With rev-vdW-DF2, we obtain for NH3 adsorbed on Al-terminated NiAl(100) a zero-point energy change on adsorption of 0.1 eV, a net Bader charge on the adsorbate of -0.10 e, a work function change on adsorption (one adsorbate per 1.0 nm²) of -0.66 eV and a highest harmonic wavenumber of the adsorbate of 3364 cm-1.
Calculations on CH3I(ads) on the mixed Ni–Si termination of NiSi(010) (unit cell edges b < a < c) with rev-vdW-DF2 yield a zero-point energy change on adsorption of 0.01 eV, a net Bader charge on the adsorbate of 0.08 e, a work function change on adsorption (one adsorbate per 1.16 nm²) of -0.67 eV and a highest harmonic wavenumber of the adsorbate of 3106 cm-1.